Within PBEsol ΔSCF on r2SCAN+rVV10 geometries, a surface O atom (bonded to H and 2 Al, and to Al of the adsorbate; donating 2 H bonds to O; 0.2 Å above the adsorbate-free surface's top heavy atom) beside intact adsorbed Al(iBu)3 on hydroxylated (0001) surface of α-Al$_{2}$O$_{3}$ with a bridging OH density of 15.3 nm⁻² (coverage 0.73 per nm²) (remark: its lab check passed, but had no case like this) is found to have a core-level O 1s binding energy (from the vacuum level of the adsorbate-free surface, calibrated to one measured line) of 536.20 eV and a core-level O 1s binding-energy shift (relative to the substrate's own line) of 1.86 eV.
Within r2SCAN ΔSCF on r2SCAN+rVV10 geometries, an O atom (in C9H21O3Ti; bonded to C and Ti; one of 2 alike) of the adsorbed product of the step O-H* + Ti(OiPr)4 → O-Ti(OiPr)3* + iPrOH on OH-terminated m-ZrO$_{2}$(001) (7.5 bridging OH nm⁻²) (coverage 0.93 per nm²) (remark: its lab check passed, but had no case like this; the product may have lower forms) is found to have a core-level O 1s binding energy (from the vacuum level of the adsorbate-free surface, calibrated to one measured line) of 535.81 eV, a core-level O 1s binding-energy shift (relative to the substrate's own line) of 0.79 eV, an initial-state part of the O 1s shift (relative to the substrate's own line) of 0.28 eV and a final-state (screening) part of the O 1s shift (relative to the substrate's own line) of 0.51 eV.
Within r2SCAN ΔSCF on r2SCAN+rVV10 geometries, a surface O atom (bonded to Si, and to Zr of the adsorbate; 0.2 Å above the adsorbate-free surface's top heavy atom) beside the adsorbed product of the step O-Zr(MeCp)2(OMe)* + O3 → O-Zr(MeCp)(OMe)(MeCpO3)* (earlier: Zr(MeCp)2Me(OMe) binds at O-H and loses Me as CH4) on α-cristobalite SiO$_{2}$ (101) with silanol number α$_{OH}$ = 4.9 nm⁻² (single silanols) (coverage 0.61 per nm²) (remark: its lab check passed, but had no case like this; the product may have lower forms) is found to have a core-level O 1s binding energy (from the vacuum level of the adsorbate-free surface, calibrated to one measured line) of 537.00 eV, a core-level O 1s binding-energy shift (relative to the substrate's own line) of -0.97 eV, an initial-state part of the O 1s shift (relative to the substrate's own line) of -0.15 eV and a final-state (screening) part of the O 1s shift (relative to the substrate's own line) of -0.82 eV.
Within r2SCAN ΔSCF on r2SCAN+rVV10 geometries, a surface O atom (bonded to 2 Hf; level with the adsorbate-free surface's top heavy atom) beside reacted Ta(NMe2)5 (split into C8H24N4Ta (on Hf and O) and C2H6N (on Hf)) on clean (001) face of HfO$_{2}$ in the monoclinic phase (coverage 0.95 per nm²) (remark: its lab check passed, but had no case like this; the surface is metastable, as it has a lower form; includes a rearrangement of the slab; other products may be lower) is found to have a core-level O 1s binding energy (from the vacuum level of the adsorbate-free surface, calibrated to one measured line) of 534.91 eV, a core-level O 1s binding-energy shift (relative to the substrate's own line) of -1.14 eV, an initial-state part of the O 1s shift (relative to the substrate's own line) of -1.10 eV and a final-state (screening) part of the O 1s shift (relative to the substrate's own line) of -0.04 eV.